PBE+rVV10L run on InGaS2 (P-6m2), -1% biaxial strain in the (0001) plane finished: mean electron mass = 0.17 m_e
GGA-PBEsol run on BaAl₂HfO₆ (P2₁/m, #11) (remark: doubtful) finished: mean electron mass = 0.70 m_e
r2SCAN+rVV10 run on SrScCuS₃ (Cmcm, #63) finished: mean electron mass = 0.76 m_e
GGA-PBE run on Cd₃ZnSSe₃ (Cm, #8) finished: mean electron mass = 0.07 m_e
r²SCAN run on Na₂BiNbO₆ (R-3, #148), under 2 GPa pressure finished: mean electron mass = 0.44 m_e
GGA-PBEsol run on tin selenide, 2D form, biaxially strained in plane by +1% (remark: doubtful) finished: mean electron mass = 0.16 m_e
mBJ run on gamma-lithium arsenate (Pnma, #62) finished: mean electron mass = 0.83 m_e
SCAN run on In₃AlB₂N₆ (Cm, #8), under 5 GPa pressure finished: mean electron mass = 0.24 m_e
GGA-PBE run on Sn2TeO5 (C2/c) finished: mean electron mass = 0.43 m_e
TPSS run on Pb₂TiSnO₆ (Pmm2, #25), biaxially strained by +1.5% in the (010) plane finished: mean electron mass = 0.63 m_e
GGA-PBE run on W₂MoO₉ (Cmmm, #65), biaxially strained by +1% in the (010) plane (remark: doubtful: the gap is so narrow that the bands may be inverted) finished: mean electron mass = 0.23 m_e
GLLB-SC run on HfZr₂TiO₈ (P2, #3), +1.5% [010]/[001] shear strain finished: mean electron mass = 1.25 m_e
GGA-PBE run on YGe2SbTe5 (P3m1), at 4 GPa (remark: doubtful) finished: mean electron mass = 0.17 m_e
GGA-PBEsol run on LaScHf2O7 (Immm), C2 order with 67% unlike pairs (remark: doubtful: the cells may differ in a second way, such as a distortion that only some of them made, so their differences needn't come from the stated change) finished: mean electron mass = 6.09 m_e
MS2 run on Mo2SSe3 (P-6m2), +1.5% biaxial strain in the (0001) plane (remark: doubtful) finished: mean electron mass = 0.69 m_e
PBEsol+D3 run on carbon (Fd-3m, #227), ε_biax = -1.5% in the (001) plane, all other strains zero finished: mean electron mass = 0.39 m_e; vs lab value: unstrained C (diamond, Fd-3m): electron mass 0.386 m_e (single crystal, conductivity, time-resolved cyclotron resonance)
GGA-PBE run on zirconium silicate (Cmmm, #65), under 6 GPa pressure finished: mean electron mass = 0.59 m_e
GGA-PBEsol run on BaPbN₂C₂S₂Cl₂ (Pm, #6), -0.8% [010] uniaxial strain finished: mean electron mass = 0.81 m_e
GGA-PBEsol run on In₅GaAs₂P₄ (P1, #1), -3% [010] uniaxial strain, lateral dimensions fixed finished: mean electron mass = 0.05 m_e
r²SCAN run on GeSb₂STe₃, 2D form, uniaxially strained in-plane by +1.5%, normal to a shortest lattice vector finished: mean electron mass = 0.17 m_e
GGA-PBE run on YSeH (P-6m2, #187), biaxially strained by +1% in the (0001) plane finished: mean electron mass = 0.27 m_e
GGA-PBE run on vacancy-ordered double perovskite cesium hexachlorotitanate, under 6 GPa pressure finished: mean electron mass = 1.96 m_e
PBE+D3(BJ) run on β-tridymite SiO2 (P63/mmc), -3% biaxial strain in the (11-20) plane, other dimensions held finished: mean electron mass = 1.26 m_e; vs lab value: SiO2 (amorphous): electron mass 0.5 m_e (film, tunnelling effective mass, thermally grown thin oxide, Fowler-Nordheim tunnelling)
LAK run on double perovskite barium indium tantalate (remark: doubtful) finished: mean electron mass = 2.53 m_e